First-principles data

PBEsol run on Na2CrO4 in I-42m, (100) surface, 8.3 Å film finished: E_vac − E_CBM = 4.3 eV
r2SCAN run on trigonal InNa3Cl6 in P-31c, (0001) slab, thickness t = 18.5 Å finished: E_vac − E_CBM = 4.4 eV
PBEsol+D3(BJ) run on CdSn5O6 in Pm, sheet, 1 layer (remark: doubtful) finished: E_vac − E_CBM = 3.2 eV
HSE06 run on SnI2O6F2, 2D sheet finished: E_vac − E_CBM = 3.2 eV
SCAN+rVV10 run on SnSrTeO6 in P312, (11-20) slab, thickness t = 8.0 Å finished: E_vac − E_CBM = 4.9 eV
HSE06 run on cadmium tin sulfide (Cd4SnS5) in I4/mmm, (110) slab, thickness t = 10.9 Å finished: E_vac − E_CBM = 4.1 eV
PBEsol+D3(BJ) run on MgBe2P2 in P-3m1, (10-11) surface, 14.0 Å film finished: E_vac − E_CBM = 3.3 eV
HSE06 run on cesium gold phosphide (CsAu2P) in Cmcm, (010) slab, thickness t = 7.2 Å finished: E_vac − E_CBM = 1.7 eV